Sc6Y2O (#225) | r2SCAN | formation energy per atom -0.59 eV atom⁻¹
MgHg3O4 (P-43m) | SCAN (remark: doubtful: it includes the strain energy of another functional's geometry) | formation energy per atom -0.87 eV atom⁻¹
WSn3S6Te2 (P3m1) | HSE06 (remark: doubtful: it includes the strain energy of another functional's geometry) | formation energy per atom -0.11 eV atom⁻¹
Ir2VTa (#119) | HSE06 | formation energy per atom -0.60 eV atom⁻¹
CuInSiS4 (I-4) | HSE06 | formation energy per atom -0.67 eV atom⁻¹
NbScS4 (#13) | PBEsol | formation energy per atom -1.24 eV atom⁻¹
ScGeSbS4 (#160) | optB86b-vdW (remark: doubtful: it includes the strain energy of another functional's geometry) | formation energy per atom -0.95 eV atom⁻¹
A15 AuTa3 (#223) | HSE06 | formation energy per atom -0.04 eV atom⁻¹
Sr2BaS3 (#71) | PBEsol | formation energy per atom -1.97 eV atom⁻¹
SrTiPt (P4/nmm) | PBEsol | formation energy per atom -0.63 eV atom⁻¹
Ni4PtPdFe2B4 (#38) | r2SCAN+rVV10 (remark: doubtful: it includes the strain energy of another functional's geometry) | formation energy per atom -0.15 eV atom⁻¹
AgSrGe3 (#107) | HSE06 | formation energy per atom -0.25 eV atom⁻¹
Ca2Zn3CdSe4Te2 (P1) | PBEsol | formation energy per atom -0.90 eV atom⁻¹
SnCd2LaGe (#107) | LDA | formation energy per atom -0.37 eV atom⁻¹
Al2Mo3Ta3C4 (#156) | PET-MAD-S 1.6 (machine-learned potential) | formation energy per atom -0.30 eV atom⁻¹
Al3AuZr3Si2 (#189) | optB86b-vdW | formation energy per atom -0.65 eV atom⁻¹
NbHfCSi (#31) | PBEsol | formation energy per atom -0.52 eV atom⁻¹
Au4V (#139) | MACE-MPA-0 (machine-learned potential) | formation energy per atom 0.00 eV atom⁻¹
WNbB2 (#26) | r2SCAN+SOC | formation energy per atom -0.61 eV atom⁻¹
PtAg7 (#225) | PET-OMAD-S (machine-learned potential) | formation energy per atom -0.01 eV atom⁻¹
Be2Mg2SeTe3 (P-4m2) | LDA | formation energy per atom -0.61 eV atom⁻¹
NbCu3Se3Te (#160) | WC | formation energy per atom -0.44 eV atom⁻¹
AlNaSeS (#5) | HSE06 | formation energy per atom -1.25 eV atom⁻¹
CdSbBr (#11) | rVV10 | formation energy per atom -0.55 eV atom⁻¹